rhombohedral indium gallium zinc oxide [R3m, rhombohedral], Al at the Ga position, ordered approximant, 1×10²⁶ neutral defects/m³ by PBEsol (partly with r²SCAN force constants) + T-matrix and Boltzmann transport (remark: the same calculation in r2SCAN missed its lab check; the real, disordered material conducts heat much less well) => mean phonon-defect scattering rate from the force-constant change alone (0.5 THz) 0.00073 ns⁻¹, mean phonon-defect scattering rate from the force-constant change alone (1 THz) 0.011 ns⁻¹, mean phonon-defect scattering rate from the force-constant change alone (1.5 THz) 0.057 ns⁻¹, mean phonon-defect scattering rate from the force-constant change alone (2 THz) 0.25 ns⁻¹, mean phonon-defect scattering rate from the force-constant change alone (3 THz) 2.8 ns⁻¹, mean phonon-defect scattering rate from the force-constant change alone (4 THz) 1.8 ns⁻¹
zincblende aluminum phosphide [F-43m, cubic], Ti at the Al position, defects of charge +1 at 1 × 10²⁰ cm⁻³, no scattering by free electrons or holes by PBEsol (partly with r²SCAN force constants) + T-matrix and Boltzmann transport (remark: the same calculation in r2SCAN missed its lab check on dopants that give free carriers; the defect's scattering is probably a little low) => mean phonon-defect scattering rate from the force-constant change alone (1 THz) 0.26 ns⁻¹, mean phonon-defect scattering rate from the force-constant change alone (1.5 THz) 1.5 ns⁻¹, mean phonon-defect scattering rate from the force-constant change alone (2 THz) 5.6 ns⁻¹, mean phonon-defect scattering rate from the force-constant change alone (3 THz) 50 ns⁻¹, mean phonon-defect scattering rate from the force-constant change alone (4 THz) 70 ns⁻¹, mean phonon-defect scattering rate from the force-constant change alone (6 THz) 48 ns⁻¹
zincblende indium phosphide, As at the In position, defects of charge +2 at 1 × 10²⁰ cm⁻³, no scattering by free electrons or holes by PBEsol (partly with r²SCAN force constants) + T-matrix and Boltzmann transport (remark: the same calculation in r2SCAN missed its lab check on dopants that give free carriers; the defect's scattering is probably a little low) => mean phonon-defect scattering rate from the force-constant change alone (0.5 THz) 0.0082 ns⁻¹, mean phonon-defect scattering rate from the force-constant change alone (1 THz) 0.26 ns⁻¹, mean phonon-defect scattering rate from the force-constant change alone (1.5 THz) 12 ns⁻¹, mean phonon-defect scattering rate from the force-constant change alone (2 THz) 61 ns⁻¹, mean phonon-defect scattering rate from the force-constant change alone (3 THz) 24 ns⁻¹
3C-silicon carbide [F-43m, cubic], Ni interstitial, neutral, defect concentration 1 × 10²⁰ cm⁻³ by PBEsol (partly with r²SCAN force constants) + T-matrix and Boltzmann transport (remark: the same calculation in r2SCAN missed its lab check) => mean phonon-defect scattering rate from the force-constant change alone (2 THz) 0.085 ns⁻¹, mean phonon-defect scattering rate from the force-constant change alone (3 THz) 0.49 ns⁻¹, mean phonon-defect scattering rate from the force-constant change alone (4 THz) 1.8 ns⁻¹, mean phonon-defect scattering rate from the force-constant change alone (6 THz) 12 ns⁻¹, mean phonon-defect scattering rate from the force-constant change alone (8 THz) 47 ns⁻¹, mean phonon-defect scattering rate from the force-constant change alone (12 THz) 44 ns⁻¹
wurtzite ZnO [P63mc], P on O's site, neutral, 1 unpaired electron, 1e20 defects/cm³ by r²SCAN + T-matrix and Boltzmann transport (remark: this method missed its lab check; leaves out scattering by the defect's spin or reorientation; the change in the bonds probably reaches beyond the atoms calculated) => mean phonon-defect scattering rate from the force-constant change alone (1.5 THz) 18 ns⁻¹, mean phonon-defect scattering rate from the force-constant change alone (2 THz) 62 ns⁻¹, mean phonon-defect scattering rate from the force-constant change alone (3 THz) 60 ns⁻¹, mean phonon-defect scattering rate from the force-constant change alone (4 THz) 48 ns⁻¹
zinc-blende GeSi [F-43m], Pb on Si's site, ordered model, neutral, 1e20 defects/cm³ by r²SCAN + T-matrix and Boltzmann transport (remark: this method missed its lab check; the real, disordered material conducts heat much less well) => mean phonon-defect scattering rate from the force-constant change alone (0.5 THz) 0.0025 ns⁻¹, mean phonon-defect scattering rate from the force-constant change alone (1 THz) 0.042 ns⁻¹, mean phonon-defect scattering rate from the force-constant change alone (1.5 THz) 0.28 ns⁻¹, mean phonon-defect scattering rate from the force-constant change alone (2 THz) 2.1 ns⁻¹, mean phonon-defect scattering rate from the force-constant change alone (3 THz) 62 ns⁻¹, mean phonon-defect scattering rate from the force-constant change alone (4 THz) 29 ns⁻¹
alpha-aluminum oxide [R-3c, rhombohedral], As at the Al position, neutral, defect concentration 1 × 10²⁰ cm⁻³ by HSE06 (partly with r²SCAN force constants) + T-matrix and Boltzmann transport (remark: the same calculation in r2SCAN missed its lab check) => mean phonon-defect scattering rate from the force-constant change alone (2 THz) 0.55 ns⁻¹, mean phonon-defect scattering rate from the force-constant change alone (3 THz) 3.0 ns⁻¹, mean phonon-defect scattering rate from the force-constant change alone (4 THz) 11 ns⁻¹, mean phonon-defect scattering rate from the force-constant change alone (6 THz) 120 ns⁻¹, mean phonon-defect scattering rate from the force-constant change alone (8 THz) 160 ns⁻¹, mean phonon-defect scattering rate from the force-constant change alone (12 THz) 120 ns⁻¹
zincblende gallium arsenide, Sn at the Ga position, defects of charge +1 at 1 × 10²⁰ cm⁻³, no scattering by free electrons or holes by r²SCAN + T-matrix and Boltzmann transport (remark: this method missed its lab check on dopants that give free carriers; the defect's scattering is probably a little low) => mean phonon-defect scattering rate from the force-constant change alone (0.5 THz) 0.0013 ns⁻¹, mean phonon-defect scattering rate from the force-constant change alone (1 THz) 0.029 ns⁻¹, mean phonon-defect scattering rate from the force-constant change alone (1.5 THz) 0.24 ns⁻¹, mean phonon-defect scattering rate from the force-constant change alone (2 THz) 2.3 ns⁻¹, mean phonon-defect scattering rate from the force-constant change alone (3 THz) 4.5 ns⁻¹, mean phonon-defect scattering rate from the force-constant change alone (4 THz) 0.23 ns⁻¹
c-boron nitride, Y at the B position, neutral, defect concentration 1 × 10²⁰ cm⁻³ by PBEsol (partly with r²SCAN force constants) + T-matrix and Boltzmann transport (remark: the same calculation in r2SCAN missed its lab check; from a small supercell, whose images affect the defect strongly) => mean phonon-defect scattering rate from the force-constant change alone (3 THz) 1.9 ns⁻¹, mean phonon-defect scattering rate from the force-constant change alone (4 THz) 7.2 ns⁻¹, mean phonon-defect scattering rate from the force-constant change alone (6 THz) 80 ns⁻¹, mean phonon-defect scattering rate from the force-constant change alone (8 THz) 520 ns⁻¹, mean phonon-defect scattering rate from the force-constant change alone (12 THz) 190 ns⁻¹, mean phonon-defect scattering rate from the force-constant change alone (16 THz) 140 ns⁻¹
wurtzite aluminum nitride, Hf at the Al position, defects of charge +1 at 1 × 10²⁰ cm⁻³, no scattering by free electrons or holes by HSE06 (partly with r²SCAN force constants) + T-matrix and Boltzmann transport (remark: the same calculation in r2SCAN missed its lab check on dopants that give free carriers; the defect's scattering is probably a little low) => mean phonon-defect scattering rate from the force-constant change alone (2 THz) 0.44 ns⁻¹, mean phonon-defect scattering rate from the force-constant change alone (3 THz) 2.6 ns⁻¹, mean phonon-defect scattering rate from the force-constant change alone (4 THz) 10 ns⁻¹, mean phonon-defect scattering rate from the force-constant change alone (6 THz) 79 ns⁻¹, mean phonon-defect scattering rate from the force-constant change alone (8 THz) 54 ns⁻¹, mean phonon-defect scattering rate from the force-constant change alone (12 THz) 24 ns⁻¹
wurtzite indium nitride [P63mc, hexagonal], O at the N position, defects of charge +1 at 1 × 10²⁰ cm⁻³, no scattering by free electrons or holes by HSE06 (partly with r²SCAN force constants) + T-matrix and Boltzmann transport (remark: the same calculation in r2SCAN missed its lab check on dopants that give free carriers; the defect's scattering is probably a little low) => mean phonon-defect scattering rate from the force-constant change alone (0.5 THz) 0.0010 ns⁻¹, mean phonon-defect scattering rate from the force-constant change alone (1 THz) 0.024 ns⁻¹, mean phonon-defect scattering rate from the force-constant change alone (1.5 THz) 0.16 ns⁻¹, mean phonon-defect scattering rate from the force-constant change alone (2 THz) 0.72 ns⁻¹, mean phonon-defect scattering rate from the force-constant change alone (3 THz) 10 ns⁻¹, mean phonon-defect scattering rate from the force-constant change alone (4 THz) 8.6 ns⁻¹
zincblende aluminum arsenide [F-43m, cubic], P at the Al position, defects of charge +2 at 1 × 10²⁰ cm⁻³, no scattering by free electrons or holes by HSE06 (partly with r²SCAN force constants) + T-matrix and Boltzmann transport (remark: the same calculation in r2SCAN missed its lab check on dopants that give free carriers; the defect's scattering is probably a little low) => mean phonon-defect scattering rate from the force-constant change alone (0.5 THz) 0.0029 ns⁻¹, mean phonon-defect scattering rate from the force-constant change alone (1 THz) 0.074 ns⁻¹, mean phonon-defect scattering rate from the force-constant change alone (1.5 THz) 0.53 ns⁻¹, mean phonon-defect scattering rate from the force-constant change alone (2 THz) 4.0 ns⁻¹, mean phonon-defect scattering rate from the force-constant change alone (3 THz) 48 ns⁻¹, mean phonon-defect scattering rate from the force-constant change alone (4 THz) 30 ns⁻¹
diamond cubic silicon, substitutional Sc impurity, defects of charge -1 at 1 × 10²⁰ cm⁻³, no scattering by free electrons or holes by r²SCAN + T-matrix and Boltzmann transport (remark: this method missed its lab check on dopants that give free carriers; its structure depends on the supercell's size) => mean phonon-defect scattering rate from the force-constant change alone (1 THz) 0.59 ns⁻¹, mean phonon-defect scattering rate from the force-constant change alone (1.5 THz) 3.7 ns⁻¹, mean phonon-defect scattering rate from the force-constant change alone (2 THz) 20 ns⁻¹, mean phonon-defect scattering rate from the force-constant change alone (3 THz) 170 ns⁻¹, mean phonon-defect scattering rate from the force-constant change alone (4 THz) 230 ns⁻¹, mean phonon-defect scattering rate from the force-constant change alone (6 THz) 130 ns⁻¹
cubic carbon [Fd-3m, cubic], substitutional Sb impurity, defects of charge +1 at 1 × 10²⁰ cm⁻³, no scattering by free electrons or holes by r²SCAN + T-matrix and Boltzmann transport (remark: this method missed its lab check on dopants that give free carriers) => mean phonon-defect scattering rate from the force-constant change alone (4 THz) 0.19 ns⁻¹, mean phonon-defect scattering rate from the force-constant change alone (6 THz) 1.0 ns⁻¹, mean phonon-defect scattering rate from the force-constant change alone (8 THz) 3.7 ns⁻¹, mean phonon-defect scattering rate from the force-constant change alone (12 THz) 30 ns⁻¹, mean phonon-defect scattering rate from the force-constant change alone (16 THz) 160 ns⁻¹, mean phonon-defect scattering rate from the force-constant change alone (24 THz) 97 ns⁻¹
zinc-blende InAs [F-43m], Ga on In's site, neutral, 1e20 defects/cm³ by HSE06 (partly with r²SCAN force constants) + T-matrix and Boltzmann transport (remark: the same calculation in r2SCAN missed its lab check) => mean phonon-defect scattering rate from the force-constant change alone (0.5 THz) 0.0084 ns⁻¹, mean phonon-defect scattering rate from the force-constant change alone (1 THz) 0.25 ns⁻¹, mean phonon-defect scattering rate from the force-constant change alone (1.5 THz) 4.9 ns⁻¹, mean phonon-defect scattering rate from the force-constant change alone (2 THz) 16 ns⁻¹
diamond-cubic Ge [Fd-3m], interstitial C, charge +1, 1 unpaired electron, no free-carrier scattering, 1e20 defects/cm³ by HSE06 (partly with r²SCAN force constants) + T-matrix and Boltzmann transport (remark: the same calculation in r2SCAN missed its lab check on dopants that give free carriers; leaves out scattering by the defect's spin or reorientation; rough, as its electronic state depends on the k-points) => mean phonon-defect scattering rate from the force-constant change alone (0.5 THz) 0.099 ns⁻¹, mean phonon-defect scattering rate from the force-constant change alone (1 THz) 2.2 ns⁻¹, mean phonon-defect scattering rate from the force-constant change alone (1.5 THz) 35 ns⁻¹, mean phonon-defect scattering rate from the force-constant change alone (2 THz) 80 ns⁻¹, mean phonon-defect scattering rate from the force-constant change alone (3 THz) 45 ns⁻¹, mean phonon-defect scattering rate from the force-constant change alone (4 THz) 44 ns⁻¹
rutile tin dioxide [P42/mnm, tetragonal], H at the O position, defects of charge +1 at 1 × 10²⁰ cm⁻³, no scattering by free electrons or holes by r²SCAN + T-matrix and Boltzmann transport (remark: this method missed its lab check on dopants that give free carriers; the defect's scattering is probably a little low; rough, as a distortion around the defect is nearly unstable) => mean phonon-defect scattering rate from the force-constant change alone (1.5 THz) 16 ns⁻¹, mean phonon-defect scattering rate from the force-constant change alone (2 THz) 150 ns⁻¹, mean phonon-defect scattering rate from the force-constant change alone (3 THz) 66 ns⁻¹, mean phonon-defect scattering rate from the force-constant change alone (4 THz) 42 ns⁻¹, mean phonon-defect scattering rate from the force-constant change alone (6 THz) 70 ns⁻¹, mean phonon-defect scattering rate from the force-constant change alone (8 THz) 49 ns⁻¹
β-gallium(III) oxide, C at the O position, threefold-coordinated O site with two tetrahedral Ga neighbors, neutral charge state, C relaxed off-center, defect concentration 1×10²⁰ cm⁻³ by PBEsol (partly with r²SCAN force constants) + T-matrix and Boltzmann transport (remark: the same calculation in r2SCAN missed its lab check) => mean phonon-defect scattering rate from the force-constant change alone (1.5 THz) 1.3 ns⁻¹, mean phonon-defect scattering rate from the force-constant change alone (2 THz) 7.1 ns⁻¹, mean phonon-defect scattering rate from the force-constant change alone (3 THz) 21 ns⁻¹, mean phonon-defect scattering rate from the force-constant change alone (4 THz) 73 ns⁻¹, mean phonon-defect scattering rate from the force-constant change alone (6 THz) 89 ns⁻¹
zincblende boron phosphide [F-43m, cubic], Ru at the B position, defects of charge +1 at 1 × 10²⁰ cm⁻³, no scattering by free electrons or holes by HSE06 (partly with r²SCAN force constants) + T-matrix and Boltzmann transport (remark: the same calculation in r2SCAN missed its lab check on dopants that give free carriers; from a small supercell, whose images affect the defect strongly) => mean phonon-defect scattering rate from the force-constant change alone (1.5 THz) 0.029 ns⁻¹, mean phonon-defect scattering rate from the force-constant change alone (2 THz) 0.093 ns⁻¹, mean phonon-defect scattering rate from the force-constant change alone (3 THz) 0.50 ns⁻¹, mean phonon-defect scattering rate from the force-constant change alone (4 THz) 1.8 ns⁻¹, mean phonon-defect scattering rate from the force-constant change alone (6 THz) 76 ns⁻¹, mean phonon-defect scattering rate from the force-constant change alone (8 THz) 120 ns⁻¹
cubic boron arsenide, Fe interstitial, charge state 0, 2 unpaired spins, defect concentration 1e20 cm⁻³ by r²SCAN + T-matrix and Boltzmann transport (remark: this method missed its lab check; leaves out scattering by the defect's spin or reorientation) => mean phonon-defect scattering rate from the force-constant change alone (1.5 THz) 0.13 ns⁻¹, mean phonon-defect scattering rate from the force-constant change alone (2 THz) 0.46 ns⁻¹, mean phonon-defect scattering rate from the force-constant change alone (3 THz) 3.5 ns⁻¹, mean phonon-defect scattering rate from the force-constant change alone (4 THz) 26 ns⁻¹, mean phonon-defect scattering rate from the force-constant change alone (6 THz) 70 ns⁻¹, mean phonon-defect scattering rate from the force-constant change alone (8 THz) 67 ns⁻¹
wurtzite gallium nitride, Mg at the Ga position, defects of charge -1 at 1 × 10²⁰ cm⁻³, no scattering by free electrons or holes by HSE06 (partly with r²SCAN force constants) + T-matrix and Boltzmann transport (remark: the same calculation in r2SCAN missed its lab check on dopants that give free carriers; the defect's scattering is probably a little low) => mean phonon-defect scattering rate from the force-constant change alone (1 THz) 0.018 ns⁻¹, mean phonon-defect scattering rate from the force-constant change alone (1.5 THz) 0.090 ns⁻¹, mean phonon-defect scattering rate from the force-constant change alone (2 THz) 0.29 ns⁻¹, mean phonon-defect scattering rate from the force-constant change alone (3 THz) 1.7 ns⁻¹, mean phonon-defect scattering rate from the force-constant change alone (4 THz) 11 ns⁻¹, mean phonon-defect scattering rate from the force-constant change alone (6 THz) 14 ns⁻¹
MgO [Fm-3m], In on Mg's site, charge +1, no free-carrier scattering, 1e20 defects/cm³ by r²SCAN + T-matrix and Boltzmann transport (remark: this method missed its lab check on dopants that give free carriers; the defect's scattering is probably a little low) => mean phonon-defect scattering rate from the force-constant change alone (2 THz) 0.095 ns⁻¹, mean phonon-defect scattering rate from the force-constant change alone (3 THz) 0.44 ns⁻¹, mean phonon-defect scattering rate from the force-constant change alone (4 THz) 1.4 ns⁻¹, mean phonon-defect scattering rate from the force-constant change alone (6 THz) 6.7 ns⁻¹, mean phonon-defect scattering rate from the force-constant change alone (8 THz) 28 ns⁻¹, mean phonon-defect scattering rate from the force-constant change alone (12 THz) 140 ns⁻¹
wurtzite beryllium oxide, Cr at the Be position, charge state -1, 5 unpaired electrons, free-carrier scattering neglected, defect concentration 1 × 10²⁰ cm⁻³ by r²SCAN + T-matrix and Boltzmann transport (remark: this method missed its lab check on dopants that give free carriers; the defect's scattering is probably a little low; leaves out scattering by the defect's spin or reorientation) => mean phonon-defect scattering rate from the force-constant change alone (3 THz) 1.1 ns⁻¹, mean phonon-defect scattering rate from the force-constant change alone (4 THz) 4.5 ns⁻¹, mean phonon-defect scattering rate from the force-constant change alone (6 THz) 110 ns⁻¹, mean phonon-defect scattering rate from the force-constant change alone (8 THz) 160 ns⁻¹, mean phonon-defect scattering rate from the force-constant change alone (12 THz) 120 ns⁻¹, mean phonon-defect scattering rate from the force-constant change alone (16 THz) 140 ns⁻¹
zinc-blende GaSb [F-43m], Si on Sb's site, charge -1, no free-carrier scattering, 1e20 defects/cm³ by HSE06 (partly with r²SCAN force constants) + T-matrix and Boltzmann transport (remark: the same calculation in r2SCAN missed its lab check on dopants that give free carriers; the defect's scattering is probably a little low) => mean phonon-defect scattering rate from the force-constant change alone (0.5 THz) 0.0013 ns⁻¹, mean phonon-defect scattering rate from the force-constant change alone (1 THz) 0.052 ns⁻¹, mean phonon-defect scattering rate from the force-constant change alone (1.5 THz) 1.9 ns⁻¹, mean phonon-defect scattering rate from the force-constant change alone (2 THz) 8.8 ns⁻¹, mean phonon-defect scattering rate from the force-constant change alone (3 THz) 0.96 ns⁻¹
sphalerite zinc telluride, Cd at the Zn position, neutral, defect concentration 1 × 10²⁰ cm⁻³ by HSE06 (partly with r²SCAN force constants) + T-matrix and Boltzmann transport (remark: the same calculation in r2SCAN missed its lab check; a lower structure may have been missed; this charge state may not be the stable one) => mean phonon-defect scattering rate from the force-constant change alone (0.5 THz) 0.013 ns⁻¹, mean phonon-defect scattering rate from the force-constant change alone (1 THz) 0.55 ns⁻¹, mean phonon-defect scattering rate from the force-constant change alone (1.5 THz) 17 ns⁻¹, mean phonon-defect scattering rate from the force-constant change alone (2 THz) 8.5 ns⁻¹